First-principles data

Within r2SCAN meta-GGA, a Zn atom (bonded to 4 O; 3.74 Å from the defect) at interstitial H (charge -1; as H on metal; nearest metals Zn at 1.7 Å, Ga at 1.7 Å, Zn at 2.9 Å, Zn at 3.0 Å and In at 3.3 Å) in amorphous In-Ga-Zn oxide (In:Ga:Zn = 1:1:2) (remark: not checked against measurements; a learned potential made the glass; usually not the lowest form at this charge; includes a lasting rearrangement of the glass; without the cell's charged background, about 0.2 eV higher per unit of positive charge; with the core hole its sign may differ) is found to have an initial-state Zn 1s binding-energy shift (relative to its element's mean in the defect-free film) of -0.26 eV and an initial-state Zn 1s binding-energy shift (relative to the same atom without the defect) of 0.14 eV.

the reaction AlBr* + H* → Al* + HBr* on W(110) was studied in r²SCAN+rVV10//rev-vdW-DF2 (remark: the same calculation in rev-vdW-DF2 missed its lab check; probably too high; no saddle, and the path may rise further), where its energy of the proposed path's top above the separately adsorbed reactants equals 2.50 eV.

the gas-phase reaction Ga(iPr-amd)3 → Ga(iPr-amd)2 + iPr-amd (iPr-amd: N,N'-diisopropylacetamidinato) was studied in PBE0-D3(BJ) (remark: not checked against measurements), where its bond dissociation enthalpy at 298 K equals 343.8 kJ/mol and its reaction entropy at 298 K and 1 bar equals 251 J/(mol K).

the gas-phase abstraction Pt(acac)2 + H → Pt(CH3C(O)CHC(CH2)O)(acac) + H2 (acac: acetylacetonate) was studied in r²SCAN-D4//ωB97X-D3(BJ) (remark: the same calculation in ωB97M-V missed its lab check on activation energies), where its activation enthalpy at 298 K (from separated reactants, doublet path) equals -3.6 kJ/mol.